{"compound": "trigonal ordered Mg0.25Cd0.75Te", "space_group": "P3m1", "system": "neutral vacancy on the Te sublattice (site 1 of 4), 32 atoms per supercell", "method": "PBE+D3", "calculated largest energy gap near the Fermi level [eV]": 1.054, "calculated gap between the highest occupied and lowest unoccupied levels [eV]": 1.054}
{"compound": "Be4Se3S", "space_group": "P-43m", "method": "DFT (PBEsol)", "frequency of the highest optical mode at Γ in the computed cell [1/cm]": 624.9, "energy of mixing ΔE_mix (reference states: BeSe and BeS, both in space group F-43m) [meV atom⁻¹]": 10.72}
{"compound": "monoclinic ordered Ge0.5Si2.5N4", "space_group": "Pm", "system": "neutral vacancy on the Si sublattice (site 3 of 5), 28 atoms per supercell", "method": "DFT (PBE)", "remark": "doubtful: the moment doesn't fit the electron count, so bands are partly filled on this k-mesh", "net magnetic moment of the simulation cell (spin only) [μB]": 3.674, "largest local spin magnetic moment μ_spin [μB]": 0.653}
{"compound": "trigonal AuCuSn2(11-20) slab", "space_group": "P-3m1", "system": "4.2 Å thick", "method": "DFT (PBEsol)", "work function φ [eV]": 4.55}